Computed values

## (100) Ag2 Br2 Hg1 Te1 surface (space group Cmc21, orthorhombic)
r2SCAN+rVV10 results
surface energy σ: 0.25 J m⁻²